- Ni2CuAl3 in #164: PBEsol crystal density 6.016 g/cm³, mean nearest-neighbor separation 2.478 angstrom, lattice constant a 4.082 angstrom, c-axis lattice parameter 5.011 angstrom, average distance from the Ni site to its 8 nearest neighbors 2.498 angstrom
- Cd3SeTe2 in Pmm2: r2SCAN crystal density 5.629 g/cm³, mean nearest-neighbor separation 2.739 angstrom, lattice constant a 4.543 angstrom, b-axis lattice constant 13.64 angstrom, c-axis lattice parameter 6.394 angstrom, average distance from the Cd site to its 4 nearest neighbors 2.780 angstrom
- La2ZnAgGe2 in P-6m2: r2SCAN crystal density 6.915 g/cm³, mean nearest-neighbor separation 2.790 angstrom, lattice constant a 4.409 angstrom, c-axis lattice parameter 8.507 angstrom, average distance from the Zn site to its 3 nearest neighbors 2.545 angstrom
- FeRuSi2 in P4/mmm: r2SCAN crystal density 7.736 g/cm³, mean nearest-neighbor separation 2.458 angstrom, mean separation ⟨d⟩ between iron and its 8 closest neighbors 2.458 angstrom, mean separation ⟨d⟩ between ruthenium and its 8 closest neighbors 2.458 angstrom
- AuIn2SbTe2 in I-4m2: r2SCAN crystal density 6.530 g/cm³, mean nearest-neighbor separation 2.784 angstrom, lattice constant a 4.603 angstrom, c-axis lattice parameter 19.29 angstrom, average distance from the Au site to its 4 nearest neighbors 2.743 angstrom
- ordered Mg0.5Cd0.5Se in #141: HSE06 crystal density 5.607 g/cm³, mean nearest-neighbor separation 2.745 angstrom, lattice constant a 5.583 angstrom, c-axis lattice parameter 11.20 angstrom, mean separation ⟨d⟩ between selenium and its 6 closest neighbors 2.795 angstrom
- TiRu2Sb in #123: r2SCAN crystal density 9.964 g/cm³, mean nearest-neighbor separation 2.729 angstrom, lattice constant a 4.266 angstrom, c-axis lattice parameter 3.404 angstrom, average distance from the Ti site to its 14 nearest neighbors 2.908 angstrom
- CoZn2Al6 in #189: r2SCAN crystal density 4.405 g/cm³, mean nearest-neighbor separation 2.506 angstrom, lattice constant a 6.993 angstrom, c-axis lattice parameter 3.130 angstrom, average distance from the Zn site to its 9 nearest neighbors 2.685 angstrom